Calculated properties

At the PBE level, high-temperature hexagonal CsCuCl₃ shows a ΔH_f of -1.13 eV per atom.